First-principles data

Formula  Space group  System  Theory  Remark  Result
adsorbate-free bixbyite In<sub>2</sub>O<sub>3</sub>(111)  -  etch step Br2(g) → Br (on 1 O) + Br (on 2 In) (Br2 breaking its Br-Br bond), periodic slab with a lateral area of 1.78 nm²  r²SCAN+rVV10  -  highest occupied level of the slab (before the step, relative to vacuum) -6.52 eV; lowest unoccupied level of the slab (before the step, relative to vacuum) -5.13 eV; change in the cell's outward dipole (at the transition state, from the surface before the step) -0.18 e Å
hydroxylated m-HfO<sub>2</sub>(-111) (2.3 terminal OH and 2.3 μ-OH per nm²)  -  band of the antisymmetric Hf-O stretch of OH bonded to two Hf (one mode per cell) at the reacting site after the step O-H* + HfI4 → O-HfI3* + HI, lateral cell size 1.3 nm²  rev-vdW-DF2  the product may have lower forms  mean length of the stretching bonds 2.114 Å
(0001) surface of β-Si<sub>3</sub>N<sub>4</sub> bearing 6.0 NH<sub>2</sub> and 6.0 NH per square nanometer  -  band of the antisymmetric N-H stretch of NH2 bonded to Hf (the lower in wavenumber of 2 such; one mode per cell) at the reacting site after the step N-HfCl2(NH2)* + NH3 → N-HfCl(NH2)2* + HCl (earlier: HfCl4 binds at N-H and loses Cl as HCl, then NH3 replaces the grafted group's Cl with NH2, releasing HCl), lateral cell size 1.5 nm²  PBEsol  not checked against measurements; the product may have lower forms  infrared intensity (per cell, field normal to the surface) 0.0 km/mol
tin disulfide  P-3m1, no. 164  1T polytype, uniaxial tension along [2-1-10], all other stress components relaxed  r²SCAN+rVV10  past the first instability in r2SCAN+rVV10  distance between the Sn-S neighbours that the load stretches most (at 32.5% tensile strain) 2.952 Å; distance between the Sn-S neighbours that the load stretches most (at 35% tensile strain) 2.986 Å
outward diffusion of H at the Pd(111) surface  -  the most weakly bound atom of an adsorbed layer of 15.1 H atoms/nm² (9 per cell), with the others left on the surface, from its most stable site up to 2.15 Å deep to that on the surface, no tunneling  r²SCAN+rVV10 + harmonic transition-state theory on rescaled rev-vdW-DF2 geometries and vibrations  not checked against measurements  log10 of the rate constant in s⁻¹ (200 °C) 10.5; log10 of the rate constant in s⁻¹ (300 °C) 10.8; log10 of the rate constant in s⁻¹ (400 °C) 11.0
reaction Sc(MeCp)3* → Sc(cyclo[C(CH2)CHCHCHCH])(MeCp)2* + H* on Al/Sc-terminated Al3Sc(111) precovered with 6.9 H per nm²  -  simulation cell of 2.03 nm² in the surface plane  r²SCAN+rVV10//rev-vdW-DF2  the same calculation in rev-vdW-DF2 missed its lab check on clean surfaces' barriers; the surface itself rearranges; the barrier may be too high, as the path starts above the reactants' lowest state; the search may have missed a lower arrangement of the layer  activation barrier from the adsorbed reactant 1.36 eV
MgZnO2 (Pmc21) with Sb on 12.5% of the Mg sites (2.6×10²¹ cm⁻³)  -  ordered alloy, periodic array of neutral dopants, at the undoped r2SCAN lattice, site symmetry m, no spin-orbit coupling  TASK on r²SCAN geometries  not checked against measurements; the host is distorted throughout the cell; another form is close in energy, and other methods may prefer it; one dopant per cell can't show mixed charge states  number of free carriers per dopant in the host's bands 0.00
bare Pt(111) substrate  -  ordered monolayer of the thiol C10H5F17S (R-SH → RS* + ½ H2, R = 1H,1H,2H,2H-perfluorodecyl), areal density 2.5 nm⁻², 1-molecule supercell  BEEF-vdW on rev-vdW-DF2 geometries  this kind of calculation missed its lab check; such changes were mostly too negative  change in work function on coating -0.62 eV
CH<sub>3</sub>CH<sub>2</sub>OH adsorbed on Mo(110) in the presence of 1.7 preadsorbed ethylbenzene molecules per nm²  -  1.75 nm² cell, PhEt: ethylbenzene  r²SCAN+rVV10//rev-vdW-DF2  the same calculation in rev-vdW-DF2 missed its lab check on clean surfaces; the search may have missed a lower arrangement of the layer; the clean surface's cell may differ in width  change in adsorption energy from the clean surface (positive if weaker) 0.26 eV
diamond cubic Si  Fd-3m  B on Si's site next to Te on Si's site, charge 0, spin 1/2, about Cs symmetry, nucleus: Si with 4 Si at 2.36 Å, 8.13 Å from the atom with the most spin  r²SCAN on HSE06 geometries  the cell is far too small for this state; sensitive to the k-mesh  net spin on the atom (in its Voronoi cell) 0.005 electrons
H-terminated Si<sub>0.5</sub>Ge<sub>0.5</sub>(100)-(2×1) with one H per dimer atom  -  etch step (*Ge)(*GeH)(*Si)SiH + H2O2(g) → (*GeH)(*Si)SiH(OH) + *Ge(OH) (H2O2 breaking the Si-Ge back bond), Si site with initial bond lengths Si–H 1.49 Å, Si–Si 2.36 Å, Si–Ge 2.40 and 2.45 Å, cleavage of the 2.40 Å bond, 1.22 nm² surface cell  r²SCAN+rVV10  one random arrangement of the alloy  zero-point correction to the reaction energy (from the separated reactants to the product) 0.07 eV
cubic zirconium nitride  -  F<sub>N</sub>-V<sub>N</sub> pair, most stable configuration on the diffusion path  RPBE  not checked against measurements  lowest principal value of the elastic dipole (positive if it expands the crystal) 6.4 eV; middle principal value of the elastic dipole (positive if it expands the crystal) 8.2 eV; highest principal value of the elastic dipole (positive if it expands the crystal) 8.6 eV
GaAl3P4  P-43m  Pd on Ga's site, an ordered alloy  HSE06  -  highest stable charge 1 e; lowest stable charge -2 e
Ti3SiC2  P63/mmc  H trapped at a vacancy of Ti, the lowest of the inequivalent Ti sites  RPBE on rescaled r²SCAN geometries  not checked against measurements; the lone vacancy reconstructs, with one Si atom moved from its own site to a site of Ti  log10 of the vacancies per host atom needed to trap half of the H (100 °C) -15.5; log10 of the vacancies per host atom needed to trap half of the H (400 °C) -8.6; log10 of the vacancies per host atom needed to trap half of the H (800 °C) -5.3
the gas-phase protolysis ReF6 + (CH3)2NNH2 → Re(CH3N(CH3)NH)F5 + HF  -  -  PBE0-D3(BJ)//ωB97X-D3(BJ)  the same calculation in ωB97M-V missed its lab check on transition metals' reaction enthalpies; strong spin-orbit coupling is left out  reaction enthalpy at 298 K -99.8 kJ/mol
MgSe<sub>4</sub>Zn<sub>3</sub>  P-43m, no. 215  Mg-site vanadium, chemically ordered alloy, elemental reservoirs (Δμ<sub>i</sub> = 0 for all species)  rev-vdW-DF2 with HSE06 band edges  not checked against measurements  formation energy with Fermi level in mid gap 2.04 eV; most stable charge with Fermi level in mid gap 1 e
gas-phase protolysis Cu(P(CH3)3)(acac) + CH3OH → Cu(P(CH3)3)(CH3O) + Hacac  -  Hacac: acetylacetone (enol), acac: acetylacetonate  collision-limit rate theory on ωB97M-V//ωB97X-D3(BJ)  this method missed its lab check on rates; no saddle was found, and the real rate may be far lower  log10 of an upper bound on the reaction probability per collision (100 °C, high-pressure limit) -10.6; log10 of an upper bound on the reaction probability per collision (200 °C, high-pressure limit) -8.1; log10 of an upper bound on the reaction probability per collision (300 °C, high-pressure limit) -6.5; log10 of an upper bound on the reaction probability per collision (400 °C, high-pressure limit) -5.4
Ir(111), with a quarter layer of O in fcc hollows (2×2)  -  Cl atom (bonded to Mo, and to Ir of the surface; one of 2 alike) of intact adsorbed MoCl5, coverage 0.98 per nm²  r²SCAN on r²SCAN+rVV10 geometries  may be in another magnetic state; at best metastable, as a reacted form is lower; a bond of the surface opens  Bader charge of Cl (ground state) -0.42 e; Bader charge of Cl (with the core hole, counting its charge) 0.04 e; adsorbate's gain of Bader electrons with the core hole (which overstates the charge transfer) 0.75; range of the initial-state Cl 2p3/2 shifts over the like atoms (highest less lowest) 0.10 eV
α-AlF<sub>3</sub>(01-12) + 1 AlF<sub>3</sub>  -  ligand transfer F* + Hhfac → hfac* + HF, which hands hfac to the added Al atom (originally bonded to 5 F), lateral cell area of 1.92 nm²  rev-vdW-DF2//r²SCAN+rVV10  not checked against measurements; the product has a lower form  reaction energy (from the separated reactants to the separated products) 0.77 eV; desorption energy of the gaseous product 0.25 eV
NF<sub>3</sub> on clean Cu<sub>2</sub>O(111)  -  non-dissociative adsorption, θ = 0.81 nm⁻²  r²SCAN+rVV10  not checked against measurements; at best metastable, as a reacted form is lower in r2SCAN+rVV10  adsorption energy (negative if bound) -0.63 eV
germanium  -  Fe<sub>i</sub>, at the measured lattice, charge +1, spin 3/2, about C3v symmetry, nucleus: Ge with 4 Ge at 2.43 to 2.44 Å, 4.99 Å from the atom with the most spin  DD-PBE0 on HSE06 geometries  -  net spin on the atom (in its Voronoi cell) 0.023 electrons
amorphous Ga-Zn-O with Ga:Zn = 1:1  -  O atom (bonded to 1 Ga and 3 Zn; 3.43 Å from the defect) at interstitial H (charge -1; as H on metal; nearest metals Zn at 1.7 Å, Zn at 1.7 Å, Ga at 2.6 Å, Ga at 3.0 Å and Zn at 3.4 Å)  LAK on r²SCAN geometries  such values missed their lab check; a learned potential made the glass; the structure isn't a minimum in HSE06; usually not the lowest form at this charge  quadrupole coupling C_Q of ¹⁷O 2.96 MHz
amorphous In-Ga-Zn-O (In:Ga:Zn = 2:3:1)  -  Zn atom (with a share of the trapped electrons; neighbours O at 1.92, 1.93 and 1.98 Å; nearest metal Ga at 2.32 Å; 4.32 Å from the defect) at interstitial H (charge -1; as a hydroxyl; nearest metals In at 2.6 Å, Ga at 2.8 Å, In at 2.9 Å, Ga at 3.0 Å and In at 3.1 Å)  HSE06 ΔSCF on r²SCAN geometries  not checked against measurements; a learned potential made the glass; metals trap two of the electrons, and in HSE06 such forms are almost never as stable as charge +1; includes a lasting rearrangement of the glass; without the cell's charged background, about 0.2 eV higher per unit of positive charge  core-level Zn 2p binding-energy shift (relative to its element's mean in the defect-free film) -0.74 eV
amorphous SiO2 with 4.1 F per nm²  -  etch step (*O)3SiF + HCl(g) → (*O)2SiClF + *OH (HCl breaking the Si-O back bond), at the Si that starts bonded to F at 1.56, O at 1.61, O at 1.62 and O at 1.64 Å, whose 1.64 Å bond breaks, 1.45 nm² cell  r²SCAN+rVV10  this method missed its lab check on barriers; one patch of a glass that a learned potential made; one site of one small amorphous model; the surface is metastable, as it has a lower form  activation barrier (from the adsorbed state) 1.50 eV; transition-state energy (relative to the separated reactants) 1.22 eV; reverse barrier 1.88 eV; overall barrier (largest rise from any state to a later one) 1.50 eV